CsYBiH (P3m1, No. 156) | GGA-PBEsol | computed energy gap: 1.81 eV
Ag$_2$CuGeS$_4$ (I-4, No. 82), lattice fixed to that of Ag$_2$CuSiS$_4$ | r²SCAN | computed energy gap: 0.00 eV
MgTiIrZn (F-43m, No. 216) | rVV10 | computed energy gap: 0.00 eV
Rb2Zn2OSe2 (C2/m), +2% uniaxial strain along [100], other dimensions held | r²SCAN | computed energy gap: 2.36 eV
Mg$_2$ThS$_4$ (Cmmm, No. 65) | HSE | computed energy gap: 3.13 eV
GaAs (gallium arsenide) (P4$_2$/mnm, No. 136), (001) biaxial strain, ε = +3.6% | r2SCAN0 | computed energy gap: 1.64 eV [experimental value: unstrained GaAs (cubic, F-43m): band gap = 1.4 eV (298 K)]
KNaZn$_2$P$_2$ (P4mm, No. 99) | HSE | computed energy gap: 1.50 eV
stannite Ag$_2$CdSnSe$_4$, (110) biaxial strain, ε = +1.5% | HSE | computed energy gap: 0.72 eV